formula; case; theory; remark; transition level above valence band of monoclinic HfO2 (+1/0) [eV]; transition level above valence band of monoclinic HfO2 (0/-1) [eV]
an O vacancy with 2 Y in place of 2 Hf beside it near the interface of monoclinic HfO2(001) on amorphous SiO2; 0.2 Å into the monoclinic HfO2 from interface 1; DFT (r2SCAN); "one site in one model; one charge is only metastable; the defect moves or rebonds away from this site; the same calculation in HSE06 missed its lab check"; -1.09; 6.28